DFT results

DFT (r2SCAN) run on trigonal BaSi2 (P-3m1), neutral Si interstitial, 54-atom cell finished: DOS near E_F (about ±0.4 eV) = 0.321 states/eV per atom
DFT (PBEsol) run on monoclinic Hf2ZrC3 (P2/m), B-on-C substitution (site 1 of 4), doped with 8.33% boron finished: DOS near E_F (about ±0.4 eV) = 0.178 states/eV per atom
DFT (r2SCAN) run on Cu3Se2 (Cmm2) finished: DOS near E_F (about ±0.4 eV) = 0.470 states/eV per atom
DFT (r2SCAN) run on hexagonal MgZrInC (P-6m2), neutral Mg-on-In antisite defect (next to 6 In and 6 Zr), 32 atoms/cell finished: DOS near E_F (about ±0.4 eV) = 0.318 states/eV per atom
DFT (PBE) run on monoclinic Mo4Se3Te5 (Pm), Ta-on-Mo substitution (site 3 of 4), 1 of 8 replaced finished: DOS near E_F (about ±0.4 eV) = 0.398 states/eV per atom
DFT-LDA run on InGaAl2 (Pm) finished: DOS near E_F (about ±0.4 eV) = 0.388 states/eV per atom
WC run on cubic LuAu2In (Fm-3m), neutral missing Lu atom, 32 atoms/cell finished: DOS near E_F (about ±0.4 eV) = 0.403 states/eV per atom
DFT (PBE) run on hcp Ag (P63/mmc), Mg substituting for Ag, 1 in 36 (remark: doubtful) finished: DOS near E_F (about ±0.4 eV) = 0.255 states/eV per atom
DFT-LDA run on Zr2CoNiSi4 (Pm), Hf substituting for Zr (next to 2 Ni, 7 Si and 4 Zr), 25% Hf finished: DOS near E_F (about ±0.4 eV) = 0.401 states/eV per atom
DFT (PBE) run on hexagonal TiMoCo6 (P-6m2), neutral Ti-on-Co antisite defect (site 2 of 2), 24 atoms/cell finished: DOS near E_F (about ±0.4 eV) = 1.047 states/eV per atom, spin polarization P close to the Fermi level = -4.02 %, maximum local spin moment = 0.471 μ_B
DFT-LDA run on orthorhombic NiGe(010) surface, 5.1 Å thin film finished: DOS near E_F (about ±0.4 eV) = 0.531 states/eV per atom
PW91 run on hexagonal VSe(11-20) surface (P6_3/mmc), 5.5 Å thin film (remark: not the ground state) finished: DOS near E_F (about ±0.4 eV) = 0.703 states/eV per atom, spin polarization P close to the Fermi level = 15.16 %, maximum local spin moment = 1.547 μ_B
revPBE run on tetragonal AlCu (P4/mmm), neutral missing Cu atom, 32 atoms/cell finished: DOS near E_F (about ±0.4 eV) = 0.272 states/eV per atom
DFT (PBEsol) run on hexagonal NaTlIn2C2 (P-6m2), Zn-on-Tl substitution, 1 of 4 replaced finished: DOS near E_F (about ±0.4 eV) = 0.278 states/eV per atom
PW91 run on orthorhombic AuGa (Pnma) (remark: doubtful: the k-mesh, or the interpolation on it, may be too coarse) finished: DOS near E_F (about ±0.4 eV) = 0.287 states/eV per atom
DFT (PBE) run on Ba7Ga4As9 (Pmmn) finished: DOS near E_F (about ±0.4 eV) = 0.083 states/eV per atom
DFT-LDA run on Zr4WC5 (R-3m), neutral C vacancy (site 2 of 3), 30-atom cell finished: DOS near E_F (about ±0.4 eV) = 0.296 states/eV per atom
LAK run on orthorhombic TaW (Cmmm), Mo-on-W substitution, doped with 12.5% molybdenum finished: DOS near E_F (about ±0.4 eV) = 0.703 states/eV per atom
DFT (PBE) run on rhombohedral Zr6CN3 (R3), F-on-N substitution (site 3 of 3), 1 of 9 replaced finished: DOS near E_F (about ±0.4 eV) = 0.513 states/eV per atom
DFT (r2SCAN) run on trigonal HfTaCr4N6 (P3m1), Ru-on-Cr substitution (site 2 of 4), doped with 25% ruthenium (remark: not the ground state) finished: DOS near E_F (about ±0.4 eV) = 0.336 states/eV per atom, spin polarization P close to the Fermi level = 30.80 %, net spin magnetization integrated over the cell = 7.541 μ_B, maximum local spin moment = 2.720 μ_B
optB86b-vdW run on tetragonal SnSiTe (P4/nmm), Br-on-Te substitution, 1 of 8 replaced finished: DOS near E_F (about ±0.4 eV) = 0.400 states/eV per atom
rSCAN run on orthorhombic PtPdSi2 (Pmc2_1), Sn-on-Si substitution (next to 2 Pd, 4 Pt and 2 Si), doped with 12.5% tin, biaxially strained by +2.4% in the ordered crystal's own (010) plane finished: DOS near E_F (about ±0.4 eV) = 0.254 states/eV per atom
DFT (PBEsol) run on theta-Al2Cu (I4/mcm), Pt substituting for Cu, 1 in 8 finished: DOS near E_F (about ±0.4 eV) = 0.357 states/eV per atom
DFT (r2SCAN) run on NaCl-type SnAs (remark: doubtful) finished: DOS near E_F (about ±0.4 eV) = 0.315 states/eV per atom
DFT (PBE) run on rhombohedral Hf2CN (R-3m), Sn-on-Hf substitution, doped with 12.5% tin finished: DOS near E_F (about ±0.4 eV) = 0.280 states/eV per atom
BLYP run on trigonal Ti3CN2 (P-3m1), P-on-N substitution, doped with 25% phosphorus finished: DOS near E_F (about ±0.4 eV) = 0.419 states/eV per atom
DFT (PBE) run on tetragonal TiNiSi2 (P4/mmm), neutral Ni-on-Si antisite defect, 32 atoms/cell finished: DOS near E_F (about ±0.4 eV) = 0.548 states/eV per atom
DFT (PBE) run on Hf3Zr2N5 (R-3m), O substituting for N (next to 6 Hf), 20% O finished: DOS near E_F (about ±0.4 eV) = 0.343 states/eV per atom
DFT (PBE) run on hcp Cd (P63/mmc), In substituting for Cd, 1 in 36 finished: DOS near E_F (about ±0.4 eV) = 0.290 states/eV per atom
r²SCAN+rVV10 run on NbWSe3Te (P3m1) (remark: doubtful: the average over energy may be far from the value at the Fermi level itself, and can even change the other way) finished: DOS near E_F (about ±0.4 eV) = 0.453 states/eV per atom
DFT (r2SCAN) run on bcc Au, Mg substitutional, 1 of 32 replaced finished: DOS near E_F (about ±0.4 eV) = 0.266 states/eV per atom
DFT (PBEsol) run on CuAl2-type Ta2Ni (I4/mcm), Mn substituting for Ni, 1 in 8 finished: DOS near E_F (about ±0.4 eV) = 0.928 states/eV per atom